Computed values

crystal	case	functional	remark	result
hydroxylated monoclinic HfO₂(001) with 7.6 bridging OH/nm²	reaction O-H* + SiMe3(NMe2) → O-SiMe3* + HNMe2 (first ligand exchange), A = 1.06 nm² per surface cell	HSE06-D3(BJ)//r²SCAN+rVV10	not checked against measurements	adsorption energy before reaction (negative if bound) -1.07 eV; reaction energy (from the separated reactants to the separated products) -1.18 eV; reaction energy (from the separated reactants to the adsorbed products, before desorption) -1.63 eV; desorption energy of the gaseous product 0.44 eV
bare GaAs(110)	N atom (in C2H6N; bonded to 2 C, and to Ga of the surface) of the adsorbed product of the step SiMe3(NMe2) → SiMe3* + NMe2*, coverage 0.74 per nm²	r²SCAN on r²SCAN+rVV10 geometries	the product may have lower forms	Bader charge of N (ground state) -1.28 e; Bader charge of N (with the core hole, counting its charge) -1.20 e; adsorbate's gain of Bader electrons with the core hole (which overstates the charge transfer) 0.33
cubic diindium trioxide	Co-for-In substitution (CoIn), charge 0, spin 2, on the In site with 6 O at a mean 2.18 Å, about S6 symmetry, nucleus: In with 6 O at 2.13 to 2.24 Å, 3.81 Å from the atom with the most spin, mean of 6 alike	HSE06	the sign means little, as η is near 1	quadrupole coupling eQVzz/h of ¹¹⁵In 115 MHz; field-gradient asymmetry η 0.93
beta-trisilicon tetranitride	Y-for-Si substitution (YSi), total magnetic moment 1 μB for q = 0 and 0 μB for q = -1	DD-r²SCAN	such barriers missed their lab check, and real ones can be far lower	Marcus capture barrier (hole capture at charge -1) 0.03 eV